Simulation summary

* 4H-SiC(0001) that is otherwise covered with H, reaction SiH2(g) + CH3* → CH2(SiH3)* (insertion in a surface bond) at a surface Si atom, a neighbouring Si bears H, 0.98 nm² cell: HSE06-D3(BJ)//r²SCAN+rVV10 (remark: not checked against measurements; a structure isn't fully relaxed) transition-state energy relative to the separated reactants 0.43 eV
* bare (110) face of molybdenum, reaction MoCl5 → MoCl5* (between the inhibitors) at a full inhibitor layer of butylamine (bound by BuNH2 → C4H10N* + ½ H2; 5.9 per nm²), less one molecule per cell,, 1.54 nm² cell: rev-vdW-DF2//r²SCAN+rVV10 (remark: not checked against measurements; the top may be a constrained point on the way into the layer) transition-state energy relative to the separated reactants -0.81 eV